DFT results

Crystal  Case  Method  Result
gaseous GeH3(vinyl)  name: vinylgermane  ωB97M-V//ωB97X-D3(BJ)  cation relaxation energy (E_relaxed − E_neutral geometry) -0.54 eV
gaseous TaF5(NHMe2)  name: (dimethylamine)pentafluorotantalum  ωB97M-V//ωB97X-D3(BJ)  change in cation energy upon optimization from the neutral structure to loosely bound fragments -2.41 eV